Calculations on a cadmium-on-indium substitution (Cd_In) in Ag3In2Sn intermetallic (No. 123) (site fraction 1/8) with GGA-PBEsol yield an electronic DOS in a window of about ±0.4 eV centered on the Fermi energy of 0.340 states/eV per atom.

With rVV10, we obtain for the (100) surface of LaCuOSe (P4/nmm) (6.1 Å film) an electron affinity of 2.63 eV.

With RPBE, we obtain for the (010) surface of m-hafnia (7.8 Å thick film) an ionization potential of 3.64 eV.

With PET-OMat-S (machine-learned potential), we obtain for PtPdSn8 intermetallic (No. 21) an isotropic shear modulus μ (Hill approximation) of 20.90 GPa and a Hill-averaged Young's modulus of 55.04 GPa.